Calculated properties

According to G0W0 with the Bethe-Salpeter equation (from r²SCAN), Cs₂NaTaTe₄ (C2) has a G0W0-BSE energy of the first direct exciton of 2.07 eV and a lowest singlet exciton binding energy based on G0W0 quasiparticle energies of 0.79 eV. At the G0W0 with the Wannier-Mott model (from r²SCAN) level, KNa₂P (Fm-3m) shows a G0W0-BSE energy of the first direct exciton of 2.28 eV.